First-principles data

1. Cd₂SeTe (P3m1, trigonal): PET-OMat-S (machine-learned potential) volume 33 Å³/atom